| crystal | symmetry | theory | remark | result |
|---|---|---|---|---|
| Ca3ZnAl3Ge2 | P-62m | DFT (r2SCAN) | metallic, and in good metals electrons carry most of the heat | electronic heat conductivity λe at 300 K by the Wiedemann–Franz–Lorenz law 13 W/(m K); B/G ratio 1.36; longitudinal wave velocity 5.78 km s⁻¹; shear wave velocity 3.52 km s⁻¹; mean sound velocity vm 3.89 km s⁻¹; Debye temperature TD 421 K; minimum lattice thermal conductivity κ_min 0.94 W/(m K) |
| TaMo5 | C2/m | DFT (r2SCAN) | metallic, and in good metals electrons carry most of the heat | electronic heat conductivity λe at 300 K by the Wiedemann–Franz–Lorenz law 140 W/(m K); B/G ratio 2.20; longitudinal wave velocity 6.07 km s⁻¹; shear wave velocity 3.23 km s⁻¹; mean sound velocity vm 3.61 km s⁻¹; Debye temperature TD 427 K; minimum lattice thermal conductivity κ_min 1.1 W/(m K) |
| CaLaSe2 | P4/mmm | r2SCAN+rVV10 | metallic, and in good metals electrons carry most of the heat | Wiedemann–Franz estimate of the electron thermal conductivity in r2SCAN at 300 K 40 W/(m K); B/G ratio 1.73; longitudinal wave velocity 4.73 km s⁻¹; shear wave velocity 2.70 km s⁻¹; mean sound velocity vm 3.00 km s⁻¹; Debye temperature TD 297 K; minimum lattice thermal conductivity κ_min 0.62 W/(m K) |
| Sc2CuAl3 | R-3m | DFT (r2SCAN) | metallic, and in good metals electrons carry most of the heat | electronic heat conductivity λe at 300 K by the Wiedemann–Franz–Lorenz law 47 W/(m K); B/G ratio 1.39; longitudinal wave velocity 7.19 km s⁻¹; shear wave velocity 4.36 km s⁻¹; mean sound velocity vm 4.81 km s⁻¹; Debye temperature TD 557 K; minimum lattice thermal conductivity κ_min 1.3 W/(m K) |
| Zr2PdSb3 | P-4m2 | DFT (r2SCAN) | metallic, and in good metals electrons carry most of the heat | electronic heat conductivity λe at 300 K by the Wiedemann–Franz–Lorenz law 19 W/(m K); B/G ratio 2.78; longitudinal wave velocity 4.42 km s⁻¹; shear wave velocity 2.18 km s⁻¹; mean sound velocity vm 2.45 km s⁻¹; Debye temperature TD 258 K; minimum lattice thermal conductivity κ_min 0.61 W/(m K) |
| Ti2MoSb | P4/mmm | DFT (r2SCAN) | metallic, and in good metals electrons carry most of the heat | electronic heat conductivity λe at 300 K by the Wiedemann–Franz–Lorenz law 23 W/(m K); B/G ratio 2.22; longitudinal wave velocity 5.70 km s⁻¹; shear wave velocity 3.02 km s⁻¹; mean sound velocity vm 3.38 km s⁻¹; Debye temperature TD 389 K; minimum lattice thermal conductivity κ_min 0.98 W/(m K) |
| Pt2CuIn | I4/mmm | DFT (r2SCAN) | metallic, and in good metals electrons carry most of the heat | electronic heat conductivity λe at 300 K by the Wiedemann–Franz–Lorenz law 200 W/(m K); B/G ratio 3.17; longitudinal wave velocity 4.20 km s⁻¹; shear wave velocity 1.98 km s⁻¹; mean sound velocity vm 2.23 km s⁻¹; Debye temperature TD 267 K; minimum lattice thermal conductivity κ_min 0.73 W/(m K) |
| AgCr2Te4 | Fd-3m | r2SCAN+rVV10 | metallic, and in good metals electrons carry most of the heat | PBEsol Wiedemann-Franz electronic thermal conductivity κel at 300 K 12 W/(m K); B/G ratio 4.79; longitudinal wave velocity 3.42 km s⁻¹; shear wave velocity 1.38 km s⁻¹; mean sound velocity vm 1.57 km s⁻¹; Debye temperature TD 156 K; minimum lattice thermal conductivity κ_min 0.39 W/(m K) |